Calculated properties

uncovered (110) face of molybdenum, surface Mo atom (bonded to 10 Mo, and to 2 C of the adsorbate; level with the adsorbate-free surface's top heavy atom; one of 2 alike) beside the adsorbed product of the step W(CO)5* → W(CO)4* + CO* (earlier: W(CO)6 dissociates at its bond to CO), at a coverage of 0.89/nm² / RPBE ΔSCF on r2SCAN+rVV10 geometries (remark: its lab check passed, but had no case like this; the product may have lower forms) / binding energy of the Mo 3d5/2 photoemission line (zero at the Fermi level, calibrated using one measured line): 227.61 eV / Mo 3d5/2 core-level shift with respect to the substrate line: -0.29 eV